r²SCAN predicts that CsKTl2Cl4 (I4/mmm) has a formation energy of -1.67 eV/atom.
r²SCAN gives Fe3NaO6 (#146) a computed band gap of 0.60 eV.
HSE06 predicts that BiSrLi (#62) has a computed band gap of 1.04 eV.
r2SCAN+rVV10 predicts that MnN2H4 (#72) has a net magnetic moment of 0.00 μB/atom.
r2SCAN+rVV10 predicts that Pb(PF6)F (P-1) has a net magnetic moment of 0.00 μB/atom.
HSEsol gives Ga2AgNaTe4 (#119) a formation energy of -0.47 eV/atom.
r²SCAN gives YAu4 (I4/m) a shear modulus of 28 GPa and a Young's modulus of 77 GPa.
r2SCAN+U predicts that CoSnO3 (R-3) has a density of 6.56 g/cm³ and an energy above competing phases of 26 meV/atom.
GGA-PBE predicts that CaK4Sb2 (#115) has a net magnetic moment of 0.00 μB/atom.
GGA-PBE gives MnCrB2O6 (#2) a net magnetic moment of 0.00 μB/atom.
r²SCAN gives BaP2O3N2 (#31) a bulk modulus of 60 GPa.
r²SCAN predicts that CaNaF3 (#204) has a formation energy of -3.62 eV/atom.